First-principles data

Pnma Sb2Se3(100)/P2_1/c LaTaO4(100) interface | r²SCAN+rVV10 with HSE06 band edges | ΔEv (film relative to the substrate) 2.21 eV | ΔEc (film relative to the substrate) -1.45 eV
SiH/Bi2Te2S bilayer | r²SCAN+rVV10 with HSE06 band edges | ΔEc (top layer relative to the bottom layer) 2.26 eV
Fm-3m KH(100) on R-3m LaCuO2(01-12) | r²SCAN+rVV10 | separation work 0.564 J m-2 | shortest distance across the interface 2.64 Å | interface dipole -1.19 eV
C2/c Ta2O5(100) on R-3 NaBiO3(0001) | r²SCAN+rVV10 | separation work 0.523 J m-2 | shortest distance across the interface 2.22 Å | interface dipole 2.23 eV
Fd-3m Si(110) on Pnma YScO3(110), fit 4 | r²SCAN+rVV10 | separation work 1.83 J m-2 | shortest distance across the interface 1.68 Å | interface dipole 2.51 eV
Pnma LaInO3(100)/P-4m2 AlInP2(112) [zincblende (110)] interface | r²SCAN+rVV10 with HSE06 band edges | ΔEv (film relative to the substrate) -2.24 eV | ΔEc (film relative to the substrate) -0.0744 eV
C2/m Nb2Se(100) on I-42m Cu2CdSnTe4(101) | r²SCAN+rVV10 | shortest distance across the interface 2.70 Å | interface dipole -0.755 eV
P63mc CdSe(10-10) on Pm-3m CsPbF3(100) | r²SCAN+rVV10 with HSE06 band edges | ΔEv (film relative to the substrate) -1.07 eV | ΔEc (film relative to the substrate) -2.37 eV
Fm-3m LiCl(100) on R-3m LiCoO2(10-14) | r²SCAN+rVV10 | separation work 0.444 J m-2 | shortest distance across the interface 1.97 Å | interface dipole 0.221 eV
GaIr4Pr (#51) | r2SCAN (remark: 4f levels left out) | calculated E_gap 0.00 eV
Ge/MgSTe (Te fraction 0.0625) heterojunction, coherently strained to (110)-oriented GaAs | HSE06 with spin–orbit coupling | ΔEv (first layer relative to the second layer) 2.46 eV | calculated bandgap of the first layer 0.711 eV | calculated bandgap of the second layer 3.64 eV
In0.3125Ga0.6875As0.125Sb0.875/InAlSb (In fraction 0.125) heterojunction, coherently strained to (001)-oriented GaSb | HSE06 with spin–orbit coupling | ΔEc (second layer relative to the first layer) 0.697 eV | ΔEv (first layer relative to the second layer) 0.321 eV | calculated bandgap of the first layer 0.333 eV | calculated bandgap of the second layer 1.35 eV
Pnma Cr3C2(001) on R-3m B6O(10-11) | r²SCAN+rVV10 | shortest distance across the interface 2.14 Å | interface dipole -0.303 eV
AcGa5HfLa4O18Sr (#143) | HSE06 | calculated band-gap energy (incl. SOC) 5.65 eV
Pnma IrGe(001) on Pmc21 AlGaN2(100) [wurtzite (11-20)] | r²SCAN+rVV10 (remark: this method failed a lab check: work of separation) | separation work 2.26 J m-2
(10-12) AlC4Ti2W2Zr surface (#194) | r2SCAN | surface energy per unit area 2.29 J m-2